Calculated properties

With transition-state theory on rev-vdW-DF2//r²SCAN+rVV10, we obtain for the etch step (*O)SiF3 + HBr(g) → *OH + SiBrF3(g) (HBr breaking the last Si-O back bond; once the site has reacted with 2 HF) on (101)-oriented α-cristobalite SiO₂ with 4.9 single surface silanol groups per square nanometer (1.63 nm² cell) (remark: r2SCAN+rVV10 missed its lab check on barriers; a higher saddle may lie on the way; the saddle covers only a later part of the step) a log10 k (k in s⁻¹, reaction from the adsorbed state, 25 °C) of -9.5, a log10 k (k in s⁻¹, reaction from the adsorbed state, 250 °C) of 0.2 and a log10 k (k in s⁻¹, reaction from the adsorbed state, 600 °C) of 5.4.
Calculations on the reaction Si2H5* → SiH2* + SiH3* (decomposition of an adsorbed fragment; the group's SiH3 moves to a surface Si atom that is three or more bonds from its site, and its Si atom bonds to a surface Si atom that is two bonds from its site) at the two atoms of one dimer (Si-Si2H5 and Si-H) on (001)-(2×1) surface of Si, clean away from the reaction site (2.36 nm² cell) with transition-state theory on HSE06-D3(BJ)//r²SCAN+rVV10 (remark: r2SCAN+rVV10 missed its lab check on barriers; a state with two lone dangling bonds may have a lower, spin-polarized form; other bonds change too; the reference surface relaxed to a lower form) yield a decadic logarithm of the kinetic constant for passing over the barrier, k in s⁻¹, at 400 °C of 1.6, a decadic logarithm of the kinetic constant for passing over the barrier, k in s⁻¹, at 600 °C of 4.1, a decadic logarithm of the kinetic constant for passing over the barrier, k in s⁻¹, at 800 °C of 5.7 and a decadic logarithm of the kinetic constant for passing over the barrier, k in s⁻¹, at 1000 °C of 6.8.
With transition-state theory on r²SCAN+rVV10, we obtain for the etch step *TaF2 + *F → TaF3(g) (the Ta is an adatom, and takes F from the terrace) on Ta(110) with 7.3 F per nm² on its terrace (1.23 nm² cell) (remark: not checked against measurements; the products lie above the transition state) a decimal logarithm of the rate constant for surmounting the barrier (s⁻¹) at T = 25 °C of -4.9, a decimal logarithm of the rate constant for surmounting the barrier (s⁻¹) at T = 250 °C of 2.9 and a decimal logarithm of the rate constant for surmounting the barrier (s⁻¹) at T = 600 °C of 7.0.
Calculations on the reaction Si3H8(g) → Si2H5* + SiH3* (dissociative adsorption) at the two atoms of one dimer (bare Ge and bare Ge) on otherwise Cl-saturated Ge(001)(2×1) (2.56 nm² cell) with transition-state theory on HSE06-D3(BJ)//r²SCAN+rVV10 (remark: r2SCAN+rVV10 missed its lab check on barriers; one fragment hasn't reached its own site) yield a log10 of the surface reaction rate constant in s⁻¹, starting from the adsorbed state, at 300 °C of 8.2, a log10 of the surface reaction rate constant in s⁻¹, starting from the adsorbed state, at 400 °C of 8.7 and a log10 of the surface reaction rate constant in s⁻¹, starting from the adsorbed state, at 500 °C of 9.1.
Calculations on the etch step (*Si)SiCl3 → *SiCl + SiCl2(g) (SiCl2 leaving; once the site has reacted with 2 Cl2) on Si0.5Ge0.5(100)-(2×1), with one Cl on each dimer atom (at the Si that starts bonded to Cl at 2.05, Cl at 2.05, Cl at 2.06 and Si at 2.46 Å, whose 2.06 Å bond breaks, whose 2.46 Å bond breaks, 1.22 nm² cell) with transition-state theory on HSE06-D3(BJ)//r²SCAN+rVV10 (remark: r2SCAN+rVV10 missed its lab check on barriers; includes the strain of a crowded layer; one random arrangement of the alloy; the products lie above the transition state) yield a lg(k/s⁻¹) for surmounting the energy barrier at 25 °C of -0.4, a lg(k/s⁻¹) for surmounting the energy barrier at 250 °C of 5.4 and a lg(k/s⁻¹) for surmounting the energy barrier at 600 °C of 8.5.
Calculations on the reaction N-AlMeCl* + N2H4 → N-AlCl(NHNH2)* + CH4 (co-reactant's ligand exchange; following N-H* + AlMe2Cl → N-AlMeCl* + CH4; the grafted Al is bonded to one N and two NH2 of the surface) on β-Si₃N₄(0001) (NH₂: 6.0/nm², NH: 6.0/nm²) (1.50 nm² cell) with transition-state theory on r²SCAN+rVV10 (remark: this method missed its lab check on barriers) yield a base-10 logarithm of the forward reaction rate constant (s⁻¹) from the adsorbed complex at 300 °C of 0.5 and a base-10 logarithm of the forward reaction rate constant (s⁻¹) from the adsorbed complex at 400 °C of 2.1.
Calculations on the reaction SiHCl3(g) → SiHCl2* + Cl* (dissociative adsorption; SiHCl2 goes to the P atom and Cl to the Si atom) at the two atoms of one dimer (bare Si and bare P) on otherwise H-saturated Si(001)(2×1) (2.36 nm² cell) with transition-state theory on HSE06-D3(BJ)//r²SCAN+rVV10 (remark: r2SCAN+rVV10 missed its lab check on barriers) yield a log10 of the surface reaction rate constant in s⁻¹, starting from the adsorbed state, at 800 °C of 9.0 and a log10 of the surface reaction rate constant in s⁻¹, starting from the adsorbed state, at 1000 °C of 9.4.
Calculations on the reaction N-H* + ZrCl4 → N-ZrCl3* + HCl (first ligand exchange) on AlN(101̄0) passivated with one NH₂ group per top-layer Al and one H atom per top-layer N (0.93 nm² cell) with transition-state theory on HSE06-D3(BJ)//r²SCAN+rVV10 (remark: r2SCAN+rVV10 missed its lab check on barriers; other bonds change too; the products lie above the transition state) yield a log k (k in s⁻¹) for crossing the barrier from an intermediate, 100 °C of 5.5, a log k (k in s⁻¹) for crossing the barrier from an intermediate, 200 °C of 7.0, a log k (k in s⁻¹) for crossing the barrier from an intermediate, 300 °C of 7.9 and a log k (k in s⁻¹) for crossing the barrier from an intermediate, 400 °C of 8.6.